Computed values

compound, case, theory, remark, core-level C 1s binding-energy shift (relative to C bonded to 3 H and O in gaseous Hf(MeCp)2Me(OMe)) [eV]
"dried a-SiO2 with strained, exposed Si atoms and 1.4 free OH groups per nm²", "C atom (bonded to 3 H and O) of intact adsorbed Hf(MeCp)2Me(OMe), coverage 0.69 × 10¹⁴ cm⁻²", PBEsol ΔSCF on r2SCAN+rVV10 geometries, "not checked against measurements; one small patch, and a learned potential made the glass; the surface is metastable, as it has a lower form", 0.13